According to r2SCAN+rVV10, Y4TeS2 (R-3m) has a net spin moment of 0.0 μB/atom. At the r²SCAN level, NbCoRhZn (F-43m) shows a net spin moment of 0.0 μB/atom. At the r²SCAN level, Rb2Co2RhS4 (Fmmm) shows a net spin moment of 0.3 μB/atom. At the r2SCAN+U level, LiBaVF6 (C2) shows a net spin moment of 0.2 μB/atom. At the r2SCAN+U+rVV10 level, CsNaWBr6 (P-31c) shows a net spin moment of 0.2 μB/atom. According to r²SCAN, Fe2Pt6Au (C2/m) has a net spin moment of 1.0 μB/atom. At the r2SCAN+rVV10 level, GdPoAt (Pmmn) shows a net spin moment of 0.0 μB/atom. At the r²SCAN level, LaScZn2 (Fm-3m) shows a net spin moment of 0.1 μB/atom. According to r²SCAN, La3Mg2Pd6 (Im-3m) has a net spin moment of 0.1 μB/atom. According to r2SCAN+U, Fr2UF7 (C2/c) has a net spin moment of 0.0 μB/atom. At the r2SCAN+U level, Sr2FeNbO6 (P4/mmm) shows a net spin moment of 0.0 μB/atom. According to r²SCAN, V4Pd5 (I4/mmm) has a net spin moment of 0.0 μB/atom. At the r2SCAN+rVV10 level, K4CrNp3S8 (R-3m) shows a net spin moment of 0.9 μB/atom. At the r2SCAN+U level, MgCrSi2O6 (P21/c) shows a net spin moment of 0.0 μB/atom. At the r²SCAN level, YFeGa5 (P4/mmm) shows a net spin moment of 0.0 μB/atom. At the r2SCAN+U level, CrF3 (Pm-3m) shows a net spin moment of 0.0 μB/atom. According to r2SCAN+U, Na2WF7 (C2/c) has a net spin moment of 0.0 μB/atom. At the r²SCAN level, Pb2MgIrO6 (P21/c) shows a net spin moment of 0.0 μB/atom. According to r2SCAN+U, Fr2CeAgI6 (Fm-3m) has a net spin moment of 0.1 μB/atom. According to r²SCAN, Ba2IrAl2 (R-3m) has a net spin moment of 0.0 μB/atom. At the r²SCAN level, La4CuGe3 (Pmm2) shows a net spin moment of 0.0 μB/atom. Experiment gives Co3B (Pnma) a saturation moment per atom of 0.84 μB (printed per 3d atom). According to r²SCAN, Co3B (Cmcm) has a net spin moment of 1.1 μB/atom. At the r2SCAN+U level, PuCl3 (P63/m) shows a net spin moment of 1.2 μB/atom. According to r²SCAN, ZrCo4P2 (P42/mnm) has a net spin moment of 0.0 μB/atom. According to r²SCAN, V2MoFe (P4/mmm) has a net spin moment of 0.2 μB/atom. At the r²SCAN level, Na2CrIr2S6 (C2/m) shows a net spin moment of 0.2 μB/atom. According to r²SCAN, ScCo4B (P6/mmm) has a net spin moment of 0.0 μB/atom. At the r²SCAN level, RbNpO2(CO3) (Pmn21) shows a net spin moment of 0.2 μB/atom. According to r2SCAN+rVV10, K3NpSn2Se6 (C2/m) has a net spin moment of 0.0 μB/atom. According to r2SCAN+U, Ce3NbO6Cl3 (P63/m) has a net spin moment of 0.2 μB/atom. According to r²SCAN, Sr3BiO6 (P21/c) has a net spin moment of 0.1 μB/atom. At the r2SCAN+U level, Mn2Fe3Sn(PO4)6 (P1) shows a net spin moment of 0.4 μB/atom.